DFT results

Compound; Symmetry; Case; Functional; Remark; Transverse wave speed cT in a polycrystalline solid [km/s]; Debye temperature derived from elastic moduli [K]
Rb2SiSb2; Ibam, #72; -; DFT-PBEsol; -; 1.341; 132.8
Na2HI; P4/mmm, #123; -; PBEsol+D3; -; 2.087; 232.8
yttrium disulfide (YS2); C2/m, #12; -; DFT-PBEsol; -; 2.816; 334.6
Ag3AuIn8; I4122, #98; -; PET-MAD-S 1.6 (machine-learned potential); -; 1.218; 145.2
InAl3PAs3; Pmm2; -; DFT-r2SCAN; -; 3.228; 373.3
GaAl4Sb2As3; I-4m2; -; DFT-PBEsol; -; 2.860; 323.1
KBa2O6Cl; R-3m, #166; -; DFT-PBEsol; -; 2.859; 396.1
SrAu2GeS2Se2; P1, #1; -; SevenNet-0 (machine-learned potential); doubtful: it relaxed to a cell whose proportions differ from the given one's by over 8%; 0.783; 83.04
Sr2HfZrP4; P-1; -; MACE-MPA-0 (machine-learned potential); -; 3.091; 358.9
PdRuF6; P-3; -; SevenNet-0 (machine-learned potential); -; 1.801; 246.2
HgZn2Te3; Cm, #8; Cm ordering; Stillinger-Weber (force field); -; 1.700; 182.8
Cr2Ru; P-3m1, #164; -; DFT-PBEsol; doubtful; 3.127; 453.7
Cr3AlN2; P63/mmc, #194; -; DFT-PBEsol; -; 4.171; 644.8
Hf3NbC2Si2; P-3m1, #164; P-3m1 chemical order, 17% hetero-pairs; PET-MAD-S 1.6 (machine-learned potential); -; 2.990; 401.2
PtAg3; P63/mmc, #194; input structure: Cmcm, No. 63; DFT-PBEsol; -; 1.613; 208.1
Cr3FeCo4; P21/m, #11; -; PET-OMat-S (machine-learned potential); -; 3.777; 567.3
HgCd2SSe2; Imm2, #44; -; DFT-r2SCAN; -; 1.567; 173.5
IrCo4Ag; P3m1, #156; -; DFT-r2SCAN; -; 2.297; 330.7
UAgGa; P63/mmc, #194; -; DFT-PBEsol; -; 2.220; 277.1
gallium orthotantalate (GaTaO4); Cmmm, #65; -; DFT-r2SCAN; -; 3.714; 556.3
In2BiSe; Imma, #74; -; DFT-r2SCAN; -; 1.576; 173.5
GaBN2; P-4m2, #115; -; DFT-PBEsol; -; 5.769; 936.7
FrTlMnF5; Pmmm, #47; -; Hartree-Fock; -; 1.314; 151.9
Al4As3Sb; P-4m2; -; DFT-r2SCAN; -; 3.266; 372.2
UNi6Ge6; P6/mmm, #191; -; DFT-PBEsol; -; 2.372; 332.6
InAl4As4Sb; I-4m2, #119; -; DFT-PBEsol; -; 2.813; 318.5
InGaAlSb3; Cm, #8; -; DFT-PBEsol; -; 2.258; 239.2
CoPd3Sn4; P-3m1, #164; -; DFT-r2SCAN; doubtful; 2.207; 275.3
Cu2CdGeTe4; P1, #1; -; MACE-MPA-0 (machine-learned potential); -; 1.424; 153.6
CoRh4; I4/m, #87; fixed IrRh4 cell; DFT-PBEsol; -; 3.358; 464.8
Ti3Co5; P4/mmm, #123; -; DFT-PBEsol; -; 3.062; 445.2
Sr2Co3Sb4; P-4m2, #115; -; DFT-PBEsol; -; 2.311; 272.4